Calculated properties

- NbW<sub>2</sub>MoS<sub>8</sub> (#1), Cr incorporated on the W sublattice (site 1 of 2), 1 in 6: r2SCAN+D3(BJ) ΔE<sub>sub</sub> 0.92 eV
- chalcopyrite MgSiN<sub>2</sub>: M06-2X calculated bandgap 7.54 eV; vs measured: MgSiN2 (Pna21): band gap = 5.6 eV (X-ray emission and absorption)
- Cd<sub>5</sub>ZnS<sub>6</sub> (#6), Al incorporated on the Cd sublattice (site 1 of 5), 1 in 20: DFT (LDA) (remark: doubtful: it includes the strain energy of another functional's geometry) ΔE<sub>sub</sub> 0.03 eV
- Ga<sub>2</sub>Al<sub>4</sub>N<sub>5</sub>As (#8), C incorporated on the N sublattice (site 2 of 5), 1 in 10: DFT-r2SCAN density of states within about 0.4 eV of the Fermi energy 0.024 states/eV per atom
- NbRh (#123), In incorporated on the Nb sublattice, 1 in 16: DFT-PBEsol density of states within about 0.4 eV of the Fermi energy 0.815 states/eV per atom
- V2PdAgS4 (P-3m1), (11-20) surface, 7.8 Å film: DFT-r2SCAN (remark: doubtful) average nearest-neighbour interatomic distance 2.313 angstrom, distance between the top and bottom atomic planes of the slab 6.749 angstrom, minimum distance between any two atoms 2.269 angstrom
- Ta<sub>5</sub>Mo<sub>4</sub>Pt (#123), (101) facet, 12.6 Å film: HISS calculated bandgap 0.00 eV
- Sr2MnPt3Si4 (C222): PBEsol+DMFT largest long-lived d-shell local moment in the paramagnetic state 2.884 Bohr magnetons, max. instantaneous d moment 3.215 Bohr magnetons